DFT results

According to rev-vdW-DF2//r2SCAN+rVV10, the reaction HCl(g) → Cl(surface) + 1/2 H2(g) on initially unpassivated aluminum (111) surface with chlorine adsorbed to an areal density of 7.3 atoms/nm² (lateral cell area of 0.83 nm²) (remark: r2SCAN+rVV10 missed its lab check; a rebuilt layer, which a real surface needn't reach) has an average reaction energy from zero to this coverage of -1.35 eV.
At the HSE06//r2SCAN+rVV10 level, the reaction O(surface) + F2(g) → 2 F(surface) + 1/2 O2(g) on rearranged form of fluorinated rutile TiO2(110), with terminal F and bridging F, after replacing 5.2 O per nm² by 2 F each (lateral cell area of 1.15 nm²) (remark: not checked against measurements; a rebuilt layer, which a real surface needn't reach; sensitive to the slab's thickness) shows an average reaction energy from zero to this coverage of -4.06 eV.
At the rev-vdW-DF2//r2SCAN+rVV10 level, the reaction O(surface) + Br2(g) → 2 Br(surface) + 1/2 O2(g) on initially bare amorphous HfO2, after replacing 0.8 O per nm² by 2 Br each (1.20 nm² cell) (remark: not checked against measurements; one patch of a glass that a learned potential made) shows an average reaction energy from zero to this coverage of -0.96 eV.
According to HSE06//r2SCAN+rVV10, the reaction HCl(g) → HCl(surface, split or whole) on 4H-SiC(0001), with one H on each top Si atom, after adsorbing 4.1 HCl per nm² (lateral cell area of 0.98 nm²) (remark: r2SCAN+rVV10 missed its lab check on metals; a rebuilt layer, which a real surface needn't reach; on the hexagonally stacked one of this polytype's two terraces) has an average reaction energy from zero to this coverage of -0.39 eV and a mean energy of reaction for raising the coverage from 3.1 per nm² to this value of -0.67 eV.
At the RPBE//r2SCAN+rVV10 level, the reaction H(surface) + 1/2 I2(g) → I(surface) + 1/2 H2(g) on Si0.5Ge0.5(100)-2×1 with one H per dimer atom, post-replacement of 6.5 H/nm² with I (lateral cell area of 1.23 nm²) (remark: r2SCAN+rVV10 missed its lab check on metals; one random arrangement of the alloy) shows an average reaction energy from zero to this coverage of -0.50 eV.
At the RPBE//r2SCAN+rVV10 level, the reaction H(g) → H(surface) on monolayer H-terminated Si(111) (one H per top Si atom) after uptake of a further 6.9 H atoms per nm² (lateral cell area of 1.15 nm²) (remark: r2SCAN+rVV10 missed its lab check on metals; a rebuilt layer, which a real surface needn't reach) shows an average reaction energy from zero to this coverage of -2.07 eV.
At the HSE06//r2SCAN+rVV10 level, the reaction N(surface) + 3/2 Cl2(g) → 3 Cl(surface) + 1/2 N2(g) on initially bare β-Si3N4(10-10), after replacing 3.0 N per nm² by 3 Cl each (1.32 nm² cell) (remark: not checked against measurements; a rebuilt layer, which a real surface needn't reach; this coverage is unstable against its neighbours, or a lower structure was missed) shows an average reaction energy from zero to this coverage of -5.81 eV.
According to r2SCAN+rVV10, the reaction 1/2 F2(g) → F(surface) on initially unpassivated copper (110) surface with fluorine adsorbed to an areal density of 11.2 atoms/nm² (lateral cell area of 0.72 nm²) (remark: this method missed its lab check; a rebuilt layer, which a real surface needn't reach) has an average reaction energy from zero to this coverage of -3.14 eV and a mean energy of reaction for raising the coverage from 8.4 per nm² to this value of -2.77 eV.
According to RPBE//r2SCAN+rVV10, the reaction H(g) → H(surface) on H-adsorbed AlN(10-10) (θ = 8.6 H/nm², initially adsorbate-free surface) (lateral cell area of 0.93 nm²) (remark: not checked against measurements) has an average reaction energy from zero to this coverage of -3.03 eV.
According to HSE06//r2SCAN+rVV10, the reaction NH2(surface) + HCl(g) → Cl(surface) + NH3(g) on rearranged form of α-cristobalite SiO2(101) with NH2, after replacing 2.5 NH2 per nm² by Cl (lateral cell area of 1.63 nm²) (remark: not checked against measurements; the surface is metastable, as it has a lower form) has an average reaction energy from zero to this coverage of -0.30 eV and a mean energy of reaction for raising the coverage from 1.2 per nm² to this value of -0.28 eV.
At the RPBE//r2SCAN+rVV10 level, the reaction O(surface) + F2(g) → 2 F(surface) + 1/2 O2(g) on initially clean α-Al2O3(0001) after 1:2 replacement of oxygen by fluorine (7.3 O nm⁻² replaced) (lateral cell area of 1.37 nm²) (remark: not checked against measurements; a rebuilt layer, which a real surface needn't reach) shows an average reaction energy from zero to this coverage of -5.02 eV.
At the rev-vdW-DF2//r2SCAN+rVV10 level, the reaction 1/2 N2(g) → N(surface) on initially unpassivated nickel (100) surface with nitrogen adsorbed to an areal density of 8.3 atoms/nm² (lateral cell area of 0.96 nm²) (remark: r2SCAN+rVV10 missed its lab check; its electronic state is in doubt) shows an average reaction energy from zero to this coverage of -0.90 eV and a mean energy of reaction for raising the coverage from 4.2 per nm² to this value of -0.68 eV.
At the r2SCAN+rVV10 level, the reaction HCl(g) → HCl(surface, split or whole) on GaN(0001) after 1.9 HCl per nm² adsorb on a surface having three Ga–OH and one Ga–H2O per four top-layer Ga atoms (lateral cell area of 1.05 nm²) (remark: not checked against measurements; a rebuilt layer, which a real surface needn't reach; the polar slab has an unscreened field; the starting surface has a lower form) shows an average reaction energy from zero to this coverage of -1.42 eV and a mean energy of reaction for raising the coverage from 1.0 per nm² to this value of -1.37 eV.
At the rev-vdW-DF2//r2SCAN+rVV10 level, the reaction HF(g) → F(surface) + 1/2 H2(g) on initially unpassivated molybdenum (100) surface with fluorine adsorbed to an areal density of 20.2 atoms/nm² (lateral cell area of 0.79 nm²) (remark: r2SCAN+rVV10 missed its lab check; a rebuilt layer, which a real surface needn't reach; r2SCAN+rVV10's magnetism here may be an artefact) shows an average reaction energy from zero to this coverage of -0.97 eV.